Simulation summary

At the DFT (r2SCAN) level, Mg5InGa6 in Immm shows a 4p orbital population per Ga atom (occupied states) of 2.6 and a Ga 4p-band center vs. EF (occupied states) of -3.25 eV.

At the r²SCAN+rVV10 level, Hg3Ga2I2 in P2/m shows a 5d orbital population per Hg atom (occupied states) of 9.9, a Hg 5d-band center vs. EF (occupied states) of -7.30 eV, a 4s orbital population per Ga atom (occupied states) of 1.7, a Ga 4s-band center vs. EF (occupied states) of -5.81 eV, a 4p orbital population per Ga atom (occupied states) of 2.0 and a 5p orbital population per I atom (occupied states) of 5.2.

According to DFT (r2SCAN), monoclinic LaBiO3 in P21/c has a 5d orbital population per La atom (occupied states) of 1.2, a La 5d-band center vs. VBM (occupied states) of -2.57 eV, a 4f orbital population per La atom (occupied states) of 0.2, a La 4f-band center vs. VBM (occupied states) of -1.78 eV, a 6s orbital population per Bi atom (occupied states) of 1.7 and a Bi 6s-band center vs. VBM (occupied states) of -8.52 eV.

At the DFT (r2SCAN) level, cubic ordered Zr0.5Ti0.5Co2 in F-43m shows a 4d orbital population per Zr atom (occupied states) of 3.3, a Zr 4d-band center vs. EF (occupied states) of -2.76 eV, a 3d orbital population per Ti atom (occupied states) of 2.9, a Ti 3d-band center vs. EF (occupied states) of -2.14 eV, a 3d orbital population per Co atom (occupied states) of 7.8 and a Co 3d-band center vs. EF (occupied states) of -2.68 eV.

At the DFT (r2SCAN) level, monoclinic Ba2Pt2Al in C2/c shows a 5p orbital population per Ba atom (occupied states) of 6.0, a Ba 5p-band center vs. EF (occupied states) of -13.85 eV, a 5d orbital population per Pt atom (occupied states) of 9.3, a Pt 5d-band center vs. EF (occupied states) of -3.19 eV, a 3p orbital population per Al atom (occupied states) of 2.5 and an Al 3p-band center vs. EF (occupied states) of -2.61 eV.

At the DFT (r2SCAN) level, monoclinic Ca3Rh2Si4 in C2/m shows a 4d orbital population per Rh atom (occupied states) of 8.5, a Rh 4d-band center vs. EF (occupied states) of -3.23 eV, a 3p orbital population per Si atom (occupied states) of 3.2 and a Si 3p-band center vs. EF (occupied states) of -3.05 eV.

At the DFT (r2SCAN) level, orthorhombic Ba2Al3Ge in Pmm2 shows a 5p orbital population per Ba atom (occupied states) of 6.0, a Ba 5p-band center vs. EF (occupied states) of -13.76 eV, a 3p orbital population per Al atom (occupied states) of 2.6, an Al 3p-band center vs. EF (occupied states) of -2.05 eV, a 4s orbital population per Ge atom (occupied states) of 1.4 and a Ge 4s-band center vs. EF (occupied states) of -8.67 eV.

According to DFT (r2SCAN), monoclinic TlZnAsO4 in P21 has a 6s orbital population per Tl atom (occupied states) of 1.9, a Tl 6s-band center vs. VBM (occupied states) of -2.45 eV, a 6p orbital population per Tl atom (occupied states) of 0.5, a Tl 6p-band center vs. VBM (occupied states) of -2.73 eV, a 3d orbital population per Zn atom (occupied states) of 9.9 and a Zn 3d-band center vs. VBM (occupied states) of -4.28 eV.

At the DFT (r2SCAN) level, tetragonal MgCrRh14 in P4/mmm shows a 3d orbital population per Cr atom (occupied states) of 4.8, a Cr 3d-band center vs. EF (occupied states) of -2.20 eV, a 4d orbital population per Rh atom (occupied states) of 8.2 and a Rh 4d-band center vs. EF (occupied states) of -2.98 eV.

According to r²SCAN+U, orthorhombic CaBiMn2O6 in Pmn21 has a 2p orbital population per O atom (occupied states) of 5.1 and an O 2p-band center vs. EF (occupied states) of -3.72 eV.

At the DFT (r2SCAN) level, Ag2BiO3 in Pnn2 shows a 4d orbital population per Ag atom (occupied states) of 9.8, an Ag 4d-band center vs. VBM (occupied states) of -2.86 eV, a 6s orbital population per Bi atom (occupied states) of 1.4, a Bi 6s-band center vs. VBM (occupied states) of -9.13 eV, a 6p orbital population per Bi atom (occupied states) of 1.2 and a Bi 6p-band center vs. VBM (occupied states) of -4.77 eV.

At the r²SCAN+rVV10 level, orthorhombic Rb2KSnBr5 in Cmc21 shows a 4p orbital population per Rb atom (occupied states) of 6.0, a Rb 4p-band center vs. VBM (occupied states) of -10.61 eV, a 3p orbital population per K atom (occupied states) of 6.0, a K 3p-band center vs. VBM (occupied states) of -13.38 eV, a 5s orbital population per Sn atom (occupied states) of 1.9 and a Sn 5s-band center vs. VBM (occupied states) of -5.33 eV.

According to r²SCAN+rVV10, triclinic C16H28Cl6MnN4 in P-1 has a 2p orbital population per C atom (occupied states) of 2.8, a C 2p-band center vs. VBM (occupied states) of -5.63 eV, a 3p orbital population per Cl atom (occupied states) of 5.7 and a Cl 3p-band center vs. VBM (occupied states) of -2.34 eV.

According to DFT (r2SCAN), monoclinic AgCu2TeS in P21/m has a 4d orbital population per Ag atom (occupied states) of 9.8, an Ag 4d-band center vs. EF (occupied states) of -4.23 eV, a 3d orbital population per Cu atom (occupied states) of 9.7, a Cu 3d-band center vs. EF (occupied states) of -2.66 eV, a 5s orbital population per Te atom (occupied states) of 1.9 and a Te 5s-band center vs. EF (occupied states) of -11.58 eV.

At the DFT (r2SCAN) level, tetragonal TiCuGe2 in P4/nmm shows a 4p orbital population per Ge atom (occupied states) of 3.0 and a Ge 4p-band center vs. EF (occupied states) of -3.52 eV.

According to DFT (r2SCAN), cubic PdZr2S4 in Fd-3m has a 4d orbital population per Pd atom (occupied states) of 9.2, a Pd 4d-band center vs. EF (occupied states) of -1.99 eV, a 4d orbital population per Zr atom (occupied states) of 2.7, a 3p orbital population per S atom (occupied states) of 4.6 and a S 3p-band center vs. EF (occupied states) of -4.08 eV.

At the r²SCAN+rVV10 level, C13H17NO3S3 in P-1 shows a 2p orbital population per N atom (occupied states) of 3.8, a N 2p-band center vs. VBM (occupied states) of -5.62 eV, a 3p orbital population per S atom (occupied states) of 3.2 and a S 3p-band center vs. VBM (occupied states) of -3.72 eV.

At the DFT (r2SCAN) level, LaAu3Sc4O12 in Im-3 shows a 3d orbital population per Sc atom (occupied states) of 1.2, a Sc 3d-band center vs. VBM (occupied states) of -2.80 eV, a 2p orbital population per O atom (occupied states) of 4.9 and an O 2p-band center vs. VBM (occupied states) of -2.38 eV.

According to DFT (r2SCAN), Ba6IrAu2 in Pnnm has a 5p orbital population per Ba atom (occupied states) of 6.0, a Ba 5p-band center vs. EF (occupied states) of -14.30 eV, a 5d orbital population per Ir atom (occupied states) of 8.9, an Ir 5d-band center vs. EF (occupied states) of -1.97 eV, a 5d orbital population per Au atom (occupied states) of 9.9 and an Au 5d-band center vs. EF (occupied states) of -4.79 eV.

At the DFT (r2SCAN) level, Ti2Nb4Si3C3 in C2/c shows a 2p orbital population per C atom (occupied states) of 3.2 and a C 2p-band center vs. EF (occupied states) of -4.33 eV.

According to r²SCAN+rVV10, triclinic C5H10BrN3O in P-1 has a 2p orbital population per C atom (occupied states) of 2.4, a C 2p-band center vs. VBM (occupied states) of -5.36 eV, a 1s orbital population per H atom (occupied states) of 0.5, a H 1s-band center vs. VBM (occupied states) of -7.17 eV, a 2p orbital population per O atom (occupied states) of 5.0 and an O 2p-band center vs. VBM (occupied states) of -4.73 eV.

According to DFT (r2SCAN), CaMgSi2 in Pnma has a 3p orbital population per Si atom (occupied states) of 3.7 and a Si 3p-band center vs. EF (occupied states) of -3.34 eV.

At the DFT (r2SCAN) level, monoclinic RbSb2O4(PO4) in C2/c shows a 4p orbital population per Rb atom (occupied states) of 6.0, a Rb 4p-band center vs. VBM (occupied states) of -7.95 eV, a 5s orbital population per Sb atom (occupied states) of 0.7, a Sb 5s-band center vs. VBM (occupied states) of -8.25 eV, a 5p orbital population per Sb atom (occupied states) of 1.1 and a Sb 5p-band center vs. VBM (occupied states) of -4.93 eV.

At the DFT (r2SCAN) level, monoclinic Ac(OH)2Br in P21/m shows a 6d orbital population per Ac atom (occupied states) of 1.1, an Ac 6d-band center vs. VBM (occupied states) of -2.33 eV, a 5f orbital population per Ac atom (occupied states) of 0.4, an Ac 5f-band center vs. VBM (occupied states) of -1.98 eV, a 2p orbital population per O atom (occupied states) of 4.8 and an O 2p-band center vs. VBM (occupied states) of -2.47 eV.